{"formula": "Ca₂MnO₃", "sg": "Immm, #71", "case": "fixed Ca₂CuO₃ cell", "xc": "DFT (r2SCAN)", "mean nearest-neighbor separation [Å]": 2.043, "mean Mn-site bond distance (CN = 4) [Å]": 1.917}
{"formula": "ZrRuNiMg", "sg": "F-43m", "case": "on the lattice of ZrRuNiIn", "xc": "DFT (r2SCAN)", "mean nearest-neighbor separation [Å]": 2.763, "mean Mg-site bond distance (CN = 8) [Å]": 2.763}
{"formula": "Y₂Pd₂Ge", "sg": "Immm, #71", "case": "fixed La₂Pd₂Ge cell", "xc": "DFT (r2SCAN)", "mean nearest-neighbor separation [Å]": 2.831, "mean Y-site bond distance (CN = 15) [Å]": 3.390}
{"formula": "LaBiO₄", "sg": "I4₁/a, #88", "case": "fixed LaSbO₄ cell", "xc": "DFT (r2SCAN)", "mean nearest-neighbor separation [Å]": 2.079, "mean Bi-site bond distance (CN = 4) [Å]": 2.008}
{"formula": "ZrO₂", "sg": "Pbca, #61", "case": "fixed SnO₂ cell", "xc": "DFT (r2SCAN)", "mean nearest-neighbor separation [Å]": 2.021, "mean Zr-site bond distance (CN = 6) [Å]": 2.072}
{"formula": "β-GaS", "case": "ε = +3% along [112̄0], all other strain components zero", "xc": "r²SCAN+D3(BJ)", "mean nearest-neighbor separation [Å]": 2.331, "shortest S–neighbor distance in the first coordination shell [Å]": 2.331, "d_max from S to its first coordination shell [Å]": 2.350}
{"formula": "Pd4Ga", "sg": "Cmmm", "case": "on the lattice of Pd4Si", "xc": "DFT (r2SCAN)", "mean nearest-neighbor separation [Å]": 2.456, "mean Ga-site bond distance (CN = 8) [Å]": 2.458}
{"formula": "Sc₃AlC", "sg": "P6₃/mmc, #194", "case": "fixed Sc₃AlO cell", "xc": "DFT (r2SCAN)", "mean nearest-neighbor separation [Å]": 2.375, "mean C-site bond distance (CN = 6) [Å]": 2.194}
{"formula": "CsCl-type RhIn", "sg": "Pm-3m", "case": "-3% biaxial strain in the (001) plane, other dimensions held", "xc": "DFT (r2SCAN)", "mean nearest-neighbor separation [Å]": 2.720, "shortest Rh–neighbor distance in the first coordination shell [Å]": 2.720, "d_max from Rh to its first coordination shell [Å]": 2.720}
{"formula": "B3NP2", "sg": "Imm2", "case": "+3.6% uniaxial strain along [001], other dimensions held", "xc": "DFT (r2SCAN)", "mean nearest-neighbor separation [Å]": 1.743, "shortest P–neighbor distance in the first coordination shell [Å]": 1.947, "d_max from P to its first coordination shell [Å]": 1.989}
{"formula": "InAl2NP2", "sg": "I-4m2", "case": "+0.75% shear strain between [100] and [001]", "xc": "DFT (r2SCAN)", "mean nearest-neighbor separation [Å]": 2.204, "shortest In–neighbor distance in the first coordination shell [Å]": 2.477, "d_max from In to its first coordination shell [Å]": 2.481}
{"formula": "Zr₂CuB₂", "sg": "Cmmm, #65", "case": "fixed Ti₂CuB₂ cell", "xc": "DFT (r2SCAN)", "mean nearest-neighbor separation [Å]": 2.094, "mean Zr-site bond distance (CN = 6) [Å]": 2.386}
{"formula": "Zr₂HfS₂Se₄", "sg": "P3m1, #156", "case": "fixed Zr₂PtS₂Se₄ cell", "xc": "r²SCAN+rVV10", "mean nearest-neighbor separation [Å]": 2.615, "mean Hf-site bond distance (CN = 6) [Å]": 2.602}
{"formula": "Cd3Hg2Se5", "sg": "R3m", "case": "on the lattice of Cd3Hg2S5", "xc": "DFT (r2SCAN)", "mean nearest-neighbor separation [Å]": 2.551, "mean Se-site bond distance (CN = 4) [Å]": 2.554}
{"formula": "alpha-WP₂", "case": "ε = +3% along [100], all other strain components zero", "xc": "DFT (r2SCAN)", "mean nearest-neighbor separation [Å]": 2.416, "shortest P–neighbor distance in the first coordination shell [Å]": 2.230, "d_max from P to its first coordination shell [Å]": 2.789}
{"formula": "PtS2", "sg": "R-3m", "case": "-3.6% biaxial strain in the (0001) plane, other dimensions held", "xc": "rev-vdW-DF2", "mean nearest-neighbor separation [Å]": 2.371, "shortest Pt–neighbor distance in the first coordination shell [Å]": 2.366, "d_max from Pt to its first coordination shell [Å]": 2.381}
{"formula": "FeCo₂Ga", "sg": "Fm3̄m, #225", "case": "+2.4% biaxial strain in (001), no Poisson relaxation", "xc": "DFT (r2SCAN)", "mean nearest-neighbor separation [Å]": 2.495, "shortest Co–neighbor distance in the first coordination shell [Å]": 2.495, "d_max from Co to its first coordination shell [Å]": 2.495}
{"formula": "Sr₂SeF₂", "sg": "I4/mmm, #139", "case": "fixed Ba₂SeF₂ cell", "xc": "DFT (r2SCAN)", "mean nearest-neighbor separation [Å]": 2.764, "mean Sr-site bond distance (CN = 4) [Å]": 2.561}
{"formula": "TaIr", "sg": "Cmmm, #65", "case": "fixed VIr cell", "xc": "DFT-PBEsol", "mean nearest-neighbor separation [Å]": 2.545, "mean Ta-site bond distance (CN = 11) [Å]": 2.640}
{"formula": "ScPdNiGa", "sg": "F4̄3m, #216", "case": "fixed TiPdNiGa cell", "xc": "DFT (r2SCAN)", "mean nearest-neighbor separation [Å]": 2.616, "mean Sc-site bond distance (CN = 8) [Å]": 2.616}
{"formula": "Li₄AgCl₅", "sg": "R3m, #160", "case": "fixed Li₄AgBr₅ cell", "xc": "DFT (r2SCAN)", "mean nearest-neighbor separation [Å]": 2.537, "mean Cl-site bond distance (CN = 4) [Å]": 2.570}
{"formula": "MgYPdRh", "sg": "F-43m", "case": "on the lattice of MgYPdAu", "xc": "DFT (r2SCAN)", "mean nearest-neighbor separation [Å]": 2.947, "mean Rh-site bond distance (CN = 8) [Å]": 2.947}
{"formula": "Al₂B₃P₄Sb", "sg": "R3m, #160", "case": "fixed Al₂B₃P₄As cell", "xc": "DFT (r2SCAN)", "mean nearest-neighbor separation [Å]": 2.080, "mean Sb-site bond distance (CN = 4) [Å]": 2.192}
{"formula": "La6Pb3O2", "sg": "I4/mmm", "case": "on the lattice of La6Sn3O2", "xc": "DFT (r2SCAN)", "mean nearest-neighbor separation [Å]": 2.715, "average distance from the Pb site to its first coordination shell [Å]": 3.440}